Ir2(SO4)3 (Ia-3d), (100) surface; DFT-r2SCAN; work function φ 6.5 eV
KNi₂P₄ (I4/mmm), (211) slab, no spin; DFT-PBEsol; surface energy per unit area 0.8 J m⁻²
Ni3Ge2Sb (P6/mmm); DFT (LDA); shear elastic modulus 68 GPa; Young's modulus 178 GPa
Ti₈ON₄ (P4̄m2); DFT-HSE06; calculated band-gap energy 0.0 eV
TaPt₅Be (P4/mmm), (001) slab; DFT-r2SCAN; work function φ 5.1 eV
Mg₃Sb₂As₂O₆F₆ (Fmm2), wavelength: 589; HSE06 with independent particles; optical absorption coefficient at 589 nm (HSE06 bands) 0 per μm; HSE06 high-frequency dielectric constant in the independent-particle approximation 3.09; constringence from HSE06 hybrid-functional bands 33.1
barium sulphate (I4₁/amd); DFT-r2SCAN; E_f -2.4 eV/atom [experimental value: BaSO4 (barite, Pnma): formation enthalpy -1465 kJ/mol (298 K)]
Mn9Pt2B8 (I-4m2); DFT-r2SCAN; bulk modulus B_0 226 GPa
BaSr₂Ti₂O₇ (I4/mmm), (001) slab; DFT-r2SCAN; surface energy per unit area 0.7 J m⁻²
CsY₂Si₂Te₂ (P3̄m1), (011̄1) slab; DFT-r2SCAN; surface energy per unit area 0.4 J m⁻²
NiMn₇O₁₆ (P2/m); DFT-r2SCAN; E_f -1.8 eV/atom
UZr₇B₁₆ (P6/mmm); DFT-r2SCAN; shear elastic modulus 209 GPa; Young's modulus 482 GPa